Calculated properties

* interstitial O in a stack of amorphous HfO<sub>2</sub> sandwiched between TaN(001) electrodes, 2.1 Å from the electrode's outer plane at interface 1, 8.0×10¹³ per cm²: PBEsol (remark: one site in one model; only its sign was checked against measurements) shift of the electron barrier (positive if the effective work function rises) -0.03 eV
* O interstitial in an electrode/dielectric/electrode stack of (001)-oriented monoclinic HfO<sub>2</sub> between TiN(111), 0.9 Å from the electrode's outer plane at interface 1, 6.3×10¹³ per cm²: HSE06 (remark: one site in one model; only its sign was checked against measurements) shift of the electron barrier (positive if the effective work function rises) 0.04 eV
* TiN(111)/orthorhombic Hf<sub>0.5</sub>Zr<sub>0.5</sub>O<sub>2</sub>/TiN(111) heterostructure with one O atom replaced by N, 1.1 Å from the electrode's outer plane at interface 1, at a site bonded to 3 Ti + 1 Zr, 6.3×10¹³ per cm²: PBEsol (remark: one site in one model; the oxide holds a little charge at the Fermi level; only its sign was checked against measurements) shift of the electron barrier (positive if the effective work function rises) -0.01 eV
* interstitial O in a stack of amorphous Al<sub>2</sub>O<sub>3</sub> sandwiched between TiN(001) electrodes, 2.5 Å inside the electrode from interface 1, 8.6×10¹³ per cm²: PBEsol (remark: one site in one model; the defect moves or rebonds away from this site; includes a wider rearrangement of the stack; only its sign was checked against measurements) shift of the electron barrier (positive if the effective work function rises) -0.08 eV